Calculated properties

ordered In0.375Ga0.375Al0.25N in R3m by HSE -> calculated min. direct gap 1.439 eV